Simulation summary

- Na2(NH3)2B12H12 (P-3m1): r2SCAN+rVV10 Bader volume averaged over Na sites 10.1 Å3, Bader volume averaged over B sites 6.8 Å3, Bader volume averaged over N sites 19.4 Å3, Bader volume averaged over H sites 9.0 Å3
- cobalt hexafluorosilicate (R-3, #148): r2SCAN+U Bader volume averaged over Co sites 9.2 Å3, Bader volume averaged over Si sites 2.3 Å3, Bader volume averaged over F sites 12.9 Å3
- HgGa2Se3S (P1, #1): r2SCAN+rVV10 Bader volume averaged over Hg sites 25.3 Å3, Bader volume averaged over Ga sites 14.1 Å3, Bader volume averaged over Se sites 30.6 Å3, Bader volume averaged over S sites 27.9 Å3
- CsCuRhF6 (Imma, #74): r2SCAN+U Bader volume averaged over Cs sites 37.4 Å3, Bader volume averaged over Cu sites 8.6 Å3, Bader volume averaged over Rh sites 12.0 Å3, Bader volume averaged over F sites 13.9 Å3
- Am2CrGa6 (Fm-3m, #225): DFT (r2SCAN) Bader volume averaged over Am sites 21.9 Å3, Bader volume averaged over Cr sites 14.3 Å3, Bader volume averaged over Ga sites 19.8 Å3
- LuCoGe2 (Cmcm): DFT (r2SCAN) Bader volume averaged over Lu sites 15.0 Å3, Bader volume averaged over Co sites 14.1 Å3, Bader volume averaged over Ge sites 19.2 Å3
- Zr4Co3Rh (R-3m): DFT (r2SCAN) Bader volume averaged over Zr sites 14.2 Å3, Bader volume averaged over Co sites 18.3 Å3, Bader volume averaged over Rh sites 23.4 Å3
- CsAgHfTe2Se (P21/m): r2SCAN+rVV10 Bader volume averaged over Cs sites 37.3 Å3, Bader volume averaged over Ag sites 21.1 Å3, Bader volume averaged over Hf sites 14.3 Å3, Bader volume averaged over Te sites 41.5 Å3, Bader volume averaged over Se sites 31.6 Å3
- BIBO (bismuth triborate): DFT (r2SCAN) Bader volume averaged over Bi sites 20.4 Å3, Bader volume averaged over B sites 1.4 Å3, Bader volume averaged over O sites 14.8 Å3
- Mg6Pd7Al16 (Fm-3m): DFT (r2SCAN) Bader volume averaged over Mg sites 7.8 Å3, Bader volume averaged over Pd sites 34.8 Å3, Bader volume averaged over Al sites 11.6 Å3
- LaNi2Cu9 (I41/amd): DFT (r2SCAN) Bader volume averaged over La sites 20.2 Å3, Bader volume averaged over Ni sites 12.3 Å3, Bader volume averaged over Cu sites 12.8 Å3
- C6H7N3O2 (P21/c): r2SCAN+rVV10 Bader volume averaged over C sites 9.4 Å3, Bader volume averaged over H sites 4.3 Å3, Bader volume averaged over O sites 16.0 Å3, Bader volume averaged over N sites 12.7 Å3
- SrVHO2 (P4/mmm, #123): DFT (r2SCAN) Bader volume averaged over Sr sites 15.6 Å3, Bader volume averaged over V sites 8.5 Å3, Bader volume averaged over O sites 12.6 Å3, Bader volume averaged over H sites 7.3 Å3
- C22H22Cl2CuN2O8S2 (P-1): r2SCAN+rVV10 Bader volume averaged over Cl sites 5.5 Å3
- Hf3InCN (P-3m1): DFT (r2SCAN) Bader volume averaged over Hf sites 13.3 Å3, Bader volume averaged over In sites 26.6 Å3, Bader volume averaged over C sites 13.8 Å3, Bader volume averaged over N sites 12.3 Å3
- SrLa5Zn6 (Cmmm, #65): DFT (r2SCAN) Bader volume averaged over Sr sites 20.5 Å3, Bader volume averaged over La sites 26.1 Å3, Bader volume averaged over Zn sites 28.5 Å3
- C12H12CoS (C2, #5): r2SCAN+rVV10 Bader volume averaged over Co sites 11.6 Å3, Bader volume averaged over C sites 11.0 Å3, Bader volume averaged over H sites 6.7 Å3, Bader volume averaged over S sites 22.6 Å3
- FrTlPb (Cm, #8): DFT (r2SCAN) Bader volume averaged over Fr sites 50.7 Å3, Bader volume averaged over Tl sites 42.9 Å3, Bader volume averaged over Pb sites 45.4 Å3
- ZnNi5Se8 (F-43m, #216): DFT (r2SCAN) Bader volume averaged over Zn sites 14.4 Å3, Bader volume averaged over Ni sites 11.5 Å3, Bader volume averaged over Se sites 23.5 Å3
- strontium molybdate(IV) (Ibam, #72): r2SCAN+U Bader volume averaged over Sr sites 16.0 Å3, Bader volume averaged over Mo sites 10.2 Å3, Bader volume averaged over O sites 12.7 Å3
- triuranium octoxide (Ama2, #40): r2SCAN+U Bader volume averaged over U sites 14.9 Å3, Bader volume averaged over O sites 15.4 Å3
- RhPt3 (I4/mmm, #139): DFT (r2SCAN) Bader volume averaged over Rh sites 13.4 Å3, Bader volume averaged over Pt sites 15.5 Å3
- Ca2ScCrO6 (P21/c): r2SCAN+U Bader volume averaged over Ca sites 11.4 Å3, Bader volume averaged over Sc sites 8.1 Å3, Bader volume averaged over Cr sites 6.2 Å3, Bader volume averaged over O sites 12.7 Å3
- C10H14B2CdCl4N2O4 (P-1, #2): r2SCAN+rVV10 Bader volume averaged over Cl sites 30.1 Å3